Simulation summary

With HSE06, we obtain for As2In6P3Sb (Pmm2) a computed energy gap of 0.56 eV.
Calculations on HSeTeY (Pm) with rVV10 yield a formation energy from the elements of -0.94 eV atom⁻¹.